First-principles data

| Crystal | Theory | Remark | Nearest-neighbour distance to Se at the saddle point for the most facile hop [Å] | Height above the topmost atom of the clean surface at the saddle point of the lowest-barrier hop [Å] | Bader charge at the saddle point of the lowest-barrier hop [e] | Size of the adatom's Hirshfeld spin moment at the activated state of the easiest hop [μB] |
|---|---|---|---|---|---|---|
| one cobalt atom adsorbed on a 1T-phase HfSe2 monolayer | r2SCAN+rVV10 | may depend on the cell and k-mesh; functionals disagree on its spin | 2.26 | 0.81 | 0.49 | 1.93 |
| a single Ru adatom on monolayer MoSe2 | r2SCAN+rVV10 | - | 2.36 | 1.61 | 0.28 | 1.73 |